Calculations on a substitutional Se impurity at the Te site in NiTe [R3m] (1 in 15) with r2SCAN+SOC yield a density of states N(E) averaged over approximately EF ± 0.4 eV of 0.528 states/eV per atom.